Simulation summary

Cr migration by the vacancy mechanism in CoSi2 (Fm-3m) (on Co's site, paired with a vacancy of Co) was studied in PBEsol on r2SCAN geometries, where its Cr magnetic moment in the lowest-energy configuration equals 0 Bohr magnetons. An ordered monolayer of the phosphonic acid C18H39O3P (R-PO(OH)2 → RPO3H* + ½ H2, R = octadecyl) on pristine (0001) facet of Ti was studied in BEEF-vdW on rev-vdW-DF2 geometries (remark: not checked against measurements; r2SCAN+rVV10's magnetism here may be an artefact; a small difference, which magnifies errors; at one density or more, a packing that reacted further is lower, so the layer may not last; at one density or more, without spin, though the layer may be magnetic; at one density or more, a packing with broken molecules is lower, so the layer may not last), where its ΔE_rxn per additional molecule for a coverage change from 3.37 to 3.85 nm⁻² (exothermic if negative) equals -1.6 eV. Within LDA, polar orthorhombic HfO2 (space group Pca2_1) with 6.25% of the cations replaced by Ba and 12.5% by Ta (stress-free, one quasi-random Hf26Ta4Ba2O64 cell, uniform polarization reversal with oxygen crossing the cation planes, through Pbcm) (remark: the same calculation in r2SCAN+rVV10 missed its lab check; real films switch at far lower fields) is found to have an intrinsic coercive field from max. dE/dP along the path, forward switching of 16.1 MV/cm and an intrinsic coercive field from max. dE/dP along the path, backward switching of 17.7 MV/cm. Within r2SCAN with HSE06 band edges, a Ba-on-In substitution (Ba_In) in AlInP2 (P-4m2, No. 115) (with the pure elements as reservoirs) (remark: not converged with the cell's size; not checked against measurements) is found to have an energy of defect formation with the Fermi level at the gap centre of 1.11 eV and a lowest-formation-energy charge state at midgap of -1 e. Within r²SCAN, an In atom (bonded to 5 O and 1 H; to 5 O without the defect; 1.87 Å from the defect) at interstitial H (charge -1; as H on metal; nearest metals Zn at 1.7 Å, In at 1.9 Å, Zn at 2.2 Å, Zn at 3.3 Å and Zn at 3.3 Å) in amorphous multicomponent oxide with In, Ga and Zn cations in a mole ratio of 5:1:6 (remark: not checked against measurements; a learned potential made the glass; usually not the lowest form at this charge; without the cell's charged background, about 0.2 eV higher per unit of positive charge; with the core hole its sign may differ) is found to have an In 1s binding energy shift without final-state effects, relative to the In average in the defect-free film of -0.18 eV and an initial-state In 1s core-level binding energy shift relative to the same atom in the defect-free structure of -0.60 eV. Co_Ga at an (a+c)-type threading mixed dislocation in gallium mononitride (GaN) (P63mc, No. 186) (Burgers vector 1/3⟨11-23⟩, line along [0001], glide plane (1-100), lowest core structure found, one defect per 10.4 Å of line) was studied in dielectric-dependent r2SCAN hybrid on r2SCAN geometries (remark: the same calculation in r2SCAN missed its lab check in Si; may not be converged with the cell's size), where its binding energy to the dislocation (positive = attractive) for a mid-gap Fermi level, charge state 0 at the core and -1 in the bulk equals 0.99 eV. the reaction Ru(CO)4* → Ru(CO)3* + CO* on Ru/Si-terminated CsCl-type RuSi(110) precovered with 6.2 CH3 per nm² (0.97 nm² cell) was studied in r2SCAN+rVV10//rev-vdW-DF2 (remark: the same calculation in rev-vdW-DF2 missed its lab check on clean surfaces' barriers; the surface itself rearranges; an adsorbed state may be short-lived; the layer rearranges into a higher form than its reference, and a lower one may exist; no saddle, as the path falls straight to the products; the top lies below the separated reactants or products), where its maximum energy along the proposed reaction path, relative to the adsorbed reactant equals -0.23 eV. gaseous SnCl4(thf) (name: tetrachloro(tetrahydrofuran)tin) was studied in G0W0@ωB97X-D3(BJ)//ωB97X-D3(BJ) (remark: not checked against measurements), where its binding energy of occupied level 14 counted down from the HOMO, degenerate levels counted once equals 16.0 eV, its binding energy of occupied level 15 counted down from the HOMO, degenerate levels counted once equals 16.7 eV, its binding energy of occupied level 16 counted down from the HOMO, degenerate levels counted once equals 18.2 eV, its binding energy of occupied level 17 counted down from the HOMO, degenerate levels counted once equals 20.7 eV, its binding energy of occupied level 18 counted down from the HOMO, degenerate levels counted once equals 20.8 eV and its binding energy of occupied level 19 counted down from the HOMO, degenerate levels counted once equals 24.2 eV. Within rev-vdW-DF2//r2SCAN+rVV10, the etch step SF6(g) → F (on 1 Ti) + SF5 (on 1 O) (SF6 breaking its S-F bond) on clean rutile TiO2(110) surface (1.15 nm² cell) (remark: not checked against measurements; its electronic state is in doubt; sensitive to the slab's thickness; the saddle may be that of another motion) is found to have an E(TS) − E(adsorbed state) of 1.58 eV, an E_TS relative to the separated reactants of 1.27 eV, an activation energy of the reverse reaction of 2.66 eV and an E_a,overall (largest rise from any state to a later one) of 1.58 eV. Within harmonic transition-state theory on r2SCAN+rVV10//rev-vdW-DF2, the dissociation of adsorbed Ir(cyclo[CCH2CH2CHCHCH2CH2CH]) into adsorbed Ir and adsorbed cyclo[CCH2CH2CHCHCH2CH2CH] on Ir(111) precovered with 3.9 N per square nanometre (1.03 nm² cell) (remark: the same calculation in rev-vdW-DF2 missed its lab check on clean surfaces' barriers; the layer rearranges into a higher form than its reference, and a lower one may exist; a lower path may have been missed; DFT didn't follow the whole path; the saddle is mainly another motion than the bond's breaking) is found to have a log10 of the reverse reaction rate per site in s⁻¹ at unit coverages and 300 °C of 0.6. the gas-phase abstraction Ru(CH3)Cp(CO)2 + CH3 → Ru(CH2)Cp(CO)2 + CH4 was studied in PBE0-D3(BJ)//ωB97X-D3(BJ) (remark: the same calculation in ωB97M-V missed its lab check on activation energies), where its enthalpic barrier at 298 K from infinitely separated reactants along the doublet reaction path equals 29.8 kJ/mol. A top Hf atom (originally bonded to 4 O and 3 Cl) carrying 4 CH3COO (the surface has 4 Cl fewer) on HfO2(-111) (monoclinic, chlorinated surface, 9.2 Cl/nm²) (1.31 nm² cell) was studied in r2SCAN+rVV10 (remark: includes the strain of a crowded layer), where its atomic charge of Hf from Bader analysis equals 2.70 e, its summed ligand Bader charge equals -2.79 e, its distance the Hf atom is displaced outwards equals 2.38 angstrom, its length of the shortest bond between Hf and a surface atom equals 2.01 angstrom and its number of bonds still linking the Hf atom to the surface equals 2. the surface reaction CHCC_ads → CCC_ads + H_ads on RuAl(110), Al/Ru termination was studied in rev-vdW-DF2 (remark: this method missed its lab check), where its intrinsic activation energy of the surface step, from the adsorbed reactant equals 0.91 eV. C_O + H near the interface of amorphous HfO2 on amorphous InGa3Zn2O8 (1.9 Å into the amorphous InGa3Zn2O8 from interface 1) was studied in TASK (remark: one site in one model; one charge is only metastable; the glass itself may hold the carrier; the passivant doesn't stay bonded at the defect; includes a wider rearrangement of the stack; its depth differs with its charge; the same calculation in HSE06 missed its lab check), where its E_t − E_v (+5/+4), a-InGa3Zn2O8 equals 2.92 eV. The 108 O atoms in amorphous In-Ga oxide (In:Ga = 3:1) (defect-free, quenched sample 5) was studied in HSE06 on r2SCAN geometries (remark: such values missed their lab check; a learned potential made the glass), where its mean absolute ¹⁷O quadrupolar coupling constant C_Q over all sites equals 3.27 MHz, its ¹⁷O QCC C_Q (mean magnitude over the 41 oxygen atoms coordinated to 3 metal centers) equals 4.74 MHz and its ¹⁷O QCC C_Q (mean magnitude over the 66 oxygen atoms coordinated to 4 metal centers) equals 2.38 MHz. a S monomer on Pd(111) was studied in transition-state theory on RPBE with PBEsol's prefactor (remark: the same calculation in r2SCAN+rVV10 missed its lab check on barriers; the slab's magnetism may be an artefact), where its hopping rate per path in the easiest direction at 25 °C equals 6.4e+06 s⁻¹, its hopping rate per path in the easiest direction at 100 °C equals 1e+08 s⁻¹, its hopping rate per path in the easiest direction at 250 °C equals 2.4e+09 s⁻¹ and its hopping rate per path in the easiest direction at 400 °C equals 1.4e+10 s⁻¹.